DFT results

With MS-PBEl, we obtain for PbTe₃ (P4/mmm) (remark: doubtful: the k-mesh, or the interpolation on it, may be too coarse) a DOS within ~0.2 eV of E_F of 0.414 states/eV per atom and a mean Fermi velocity ⟨v_F⟩ of 11.12 10⁵ m/s.
With HSE03+SOC, we obtain for ScPt₅S (P4/mmm) a DOS within ~0.2 eV of E_F of 0.363 states/eV per atom.
Calculations on Ti₃NbC₂N₂ (P4mm) with PBEsol yield a DOS within ~0.2 eV of E_F of 0.380 states/eV per atom, a modulus of rigidity (Hill average) of 203.9 GPa, a VRH-averaged elastic modulus E of 497.3 GPa, an elastic constant C11 of 559.6 GPa, an elastic constant C12 of 196.0 GPa and an elastic constant C13 of 127.2 GPa.
With WC, we obtain for ZrTiPd (P4/nmm) a DOS within ~0.2 eV of E_F of 0.878 states/eV per atom.
Calculations on LaCaNiCu (Amm2) with v2-sregTM yield a DOS within ~0.2 eV of E_F of 0.769 states/eV per atom.
Calculations on ScTiB4 (P6/mmm) with r2SCAN yield a DOS within ~0.2 eV of E_F of 0.245 states/eV per atom, a direction-averaged Drude plasma frequency of 5.345 eV, an ω_p (basal plane) of 5.437 eV, an unscreened plasma frequency along c of 5.155 eV, a ρ_0λ averaged over transport directions of 11.21 10⁻¹⁶ Ω m² and a bulk resistivity × MFP, basal plane of 10.72 10⁻¹⁶ Ω m².
Calculations on Ge₃Si₂C (P3m1) (+2.4% biaxial strain in the (11-20) plane, other dimensions held) with LDA yield a DOS within ~0.2 eV of E_F of 0.098 states/eV per atom, an E_strain of 14.81 meV per atom and an avg. in-plane stress (+ = tension) of 5.224 GPa.
Calculations on YNi3Ag2 (P6/mmm) with LDA yield a DOS within ~0.2 eV of E_F of 0.700 states/eV per atom.
Calculations on In2Ni2Te (P-6m2) with PBEsol yield a DOS within ~0.2 eV of E_F of 0.719 states/eV per atom, a spin polarisation in the vicinity of the Fermi level of -7.93 %, a max. atomic spin moment m_s of 0.157 μB, a modulus of rigidity (Hill average) of 23.77 GPa, a VRH-averaged elastic modulus E of 65.47 GPa and an elastic constant C11 of 134.1 GPa.
With WC, we obtain for InTe (Fm-3m) (-1.2% biaxial strain in the (111) plane) a DOS within ~0.2 eV of E_F of 0.477 states/eV per atom and a mean Fermi velocity ⟨v_F⟩ of 9.779 10⁵ m/s.
With MS1, we obtain for LaAlSi (P-6m2) a DOS within ~0.2 eV of E_F of 0.238 states/eV per atom.
Calculations on PrAuGe (P6₃mc) with PBEsol yield a DOS within ~0.2 eV of E_F of 2.433 states/eV per atom, a spin polarisation in the vicinity of the Fermi level of 96.11 % and a max. atomic spin moment m_s of 1.951 μB.